| Crystal | Symmetry | System | Theory | Average volume per atom [Å³ per atom] |
|---|---|---|---|---|
| Hf3TiSe8 | R-3m | at 4.5 GPa | rev-vdW-DF2 | 22.3 |